According to DFT (LDA), YScGaN3 (P3m1) has an electron effective mass of 0.35 mₑ.

At the DFT-PBEsol level, Hf2Zr3NbN6 (P3m1) (shear strain of +2.4% between the [1-100] and [0001] directions) shows a mean density of states in a window of roughly ±0.4 eV centred on EF of 0.286 states/eV per atom, a strain energy Es of 2.811 meV/atom and a shear stress of 3.303 GPa.